r2SCAN predicts that a-SiGeAlOx (Si:Ge:Al = 82:12:6) (remark: a learned potential made the glass) has an ε(0) of 4.05. r2SCAN predicts that a-Si–As–Se–S (16 at.% Si, 30 at.% As, 27 at.% Se and 27 at.% S) (remark: a learned potential made the glass) has an ε(0) of 7.32. r2SCAN predicts that amorphous Ta51Zn35Hf14 oxide (remark: a learned potential made the glass) has an ε(0) of 19.0. r2SCAN gives amorphous La50Si50 oxynitride with 46% N (remark: a learned potential made the glass) an ε(0) of 17.6. r2SCAN predicts that a-Si-Al-O-N (cation ratio Si:Al = 78:22, N/(N+O) = 0.64) (remark: a learned potential made the glass) has an ε(0) of 7.81. r2SCAN gives a-HfAlOx (Hf:Al = 89:11) (remark: a learned potential made the glass) an ε(0) of 17.1. r2SCAN gives amorphous zirconium tellurium oxide (Zr/(Zr+Te) = 0.12) (remark: a learned potential made the glass) an ε(0) of 22.3. r2SCAN predicts that amorphous Zn50Hf28Ga22 oxide (remark: a learned potential made the glass) has an ε(0) of 14.7. r2SCAN gives a-Si0.72Zr0.23P0.05Ox (remark: a learned potential made the glass) an ε(0) of 5.77. r2SCAN gives a-La0.5Hf0.28Ta0.22Ox (remark: a learned potential made the glass) an ε(0) of 23.0. r2SCAN gives a-La0.29Te0.71Ox (remark: a learned potential made the glass) an ε(0) of 22.1. r2SCAN gives amorphous Ge19As15S66 (remark: a learned potential made the glass) an ε(0) of 6.56. r2SCAN gives a-In0.57Mg0.3Al0.13Ox (remark: a learned potential made the glass) an ε(0) of 13.5. r2SCAN gives amorphous Ga30Ge8Se55S7 (remark: a learned potential made the glass) an ε(0) of 11.7. r2SCAN gives a-Zr0.59Ta0.27Hf0.14Ox (remark: a learned potential made the glass) an ε(0) of 22.5. r2SCAN predicts that amorphous silicon-boron-carbon (19 at.% Si, 38 at.% B and 43 at.% C, 2.527 g/cc) (remark: a learned potential made the glass) has an ε(0) of 11.3.